Calculated properties

1. bare (110) face of molybdenum, reaction Mo(PhEt)2 → C16H19Mo* + H* (by C-H scission; Mo(PhEt)2 = bis(ethylbenzene)molybdenum) at a full inhibitor layer of bis(dimethylamino)dimethylsilane (bound by SiMe2(NMe2)2 → SiC6H17N2* + ½ H2; 2.0 per nm²), slab cell with a surface area of 1.54 nm²: optB88-vdW//r²SCAN+rVV10 (remark: not checked against measurements; the inhibitors move aside, over an unknown barrier) activation energy Ea referenced to the adsorbed state 1.60 eV
2. the reaction CCCCC* → CCC* + C2* on Rh(111): optB88-vdW//rev-vdW-DF2 (remark: the same calculation in rev-vdW-DF2 missed its lab check) forward barrier Ea,fwd, referenced to the adsorbed reactant 1.57 eV
3. wurtzite GaN with Sr on 25% of the cation sites and Hf on 25% of the cation sites, stress-free, one quasi-random Ga24Sr12Hf12N48 cell: r²SCAN+rVV10 (remark: not checked against measurements) a lattice parameter 3.490 angstrom, unit-cell dimension along the c axis 5.396 angstrom
4. gas-phase reaction SiH3(NEt2) → SiH4 + EtN=CHMe: transition-state theory on r²SCAN-D4//PBE0-D3(BJ) (remark: not checked against measurements) log10 k_uni (s⁻¹) in the high-pressure limit at 200 °C -17.5, log10 k_uni (s⁻¹) in the high-pressure limit at 300 °C -12.1, log10 k_uni (s⁻¹) in the high-pressure limit at 400 °C -8.3
5. tetragonal HfSiO4 (hafnium orthosilicate) (space group I4_1/amd), complex of a vacant Hf site and a H interstitial defect, defect charge -1, C1 point symmetry: r²SCAN (remark: further local modes may be missing) length of the defect's H-O bond 0.978 angstrom, H···A distance (A = nearest acceptor faced by the defect H, here O) 2.103 angstrom, O-O bond distance at the defect site 1.487 angstrom, net spin magnetic moment 0 Bohr magnetons
6. β-Si3N4(0001) with 6.0 Cl and 6.0 NH per nm², recoil ejection of NH from the surface, T = 0 K, supercell area 1.50 nm², outward normal recoil of the whole NH species, with its N atom 1.88 Å deeper than the topmost atom and 2 N–Si bonds to the surface: r²SCAN molecular dynamics (remark: not checked against measurements) outward E_kin of NH after escape (estimate for 11.86 eV recoil) 0.14 eV, outward E_kin of NH after escape (estimate for 12.23 eV recoil) 0.60 eV, outward E_kin of NH after escape (estimate for 13.31 eV recoil) 3.44 eV
7. Fe_i in amorphous SiO2, +2 charge state, Fermi level at the middle of the gap, averaged over supercells using the most stable site in each: r²SCAN+rVV10 on r²SCAN geometries (remark: not checked against measurements; a learned potential made the glass) heat of solution relative to bulk Fe 3.33 eV, E_sol (ref. free Fe atom) -1.56 eV
8. amorphous-phase Ga2O3, Ga atom (bonded to 4 O; 3.14 Å from the defect) at an O vacancy (charge +2; the missing O was bonded to 4 Ga; nearest metals Ga at 1.9 Å, Ga at 2.1 Å, Ga at 2.4 Å, Ga at 2.6 Å and Ga at 3.1 Å): LAK on r²SCAN geometries (remark: such values missed their lab check; a learned potential made the glass) ⁷¹Ga quadrupolar coupling constant C_Q 10.7 MHz